Computed values

DFT-HSE06 predicts that triclinic AgCu₃In₄Te₈ in P1 has a hole Fermi surface complexity factor (HSE06) of 1.5, a hole mass m_h along the lowest-mass direction with the HSE06 hybrid functional of 0.41 m_0, a largest principal hole effective mass (HSE06) of 0.44 m_0, a minimum vertical separation between the two highest valence bands near the VBM (HSE06) of 0.01 eV, an assured hole Fermi surface complexity factor (HSE06) of 1.5 and an assured valence-band density of states effective mass at the HSE06 level of 0.54 m_0.

DFT-HSE06 gives beta-dimagnesium silicide a hole Fermi surface complexity factor (HSE06) of 6.5, a hole mass m_h along the lowest-mass direction with the HSE06 hybrid functional of 0.41 m_0, a largest principal hole effective mass (HSE06) of 0.41 m_0, a minimum vertical separation between the two highest valence bands near the VBM (HSE06) of 0.00 eV, an assured hole Fermi surface complexity factor (HSE06) of 6.5 and an assured valence-band density of states effective mass at the HSE06 level of 1.43 m_0.

DFT-HSE06 gives ZnAl2Te4 in I-4 a hole Fermi surface complexity factor (HSE06) of 1.1, a hole mass m_h along the lowest-mass direction with the HSE06 hybrid functional of 0.63 m_0, a largest principal hole effective mass (HSE06) of 0.64 m_0, a minimum vertical separation between the two highest valence bands near the VBM (HSE06) of 0.03 eV, an assured hole Fermi surface complexity factor (HSE06) of 1.1 and an assured valence-band density of states effective mass at the HSE06 level of 0.65 m_0.

DFT-HSE06 predicts that monoclinic Be₂Ge₂AsP₃ in C2 has a hole Fermi surface complexity factor (HSE06) of 1.3, a hole mass m_h along the lowest-mass direction with the HSE06 hybrid functional of 0.23 m_0, a largest principal hole effective mass (HSE06) of 0.83 m_0, a minimum vertical separation between the two highest valence bands near the VBM (HSE06) of 0.04 eV, an assured hole Fermi surface complexity factor (HSE06) of 1.3 and an assured valence-band density of states effective mass at the HSE06 level of 0.43 m_0.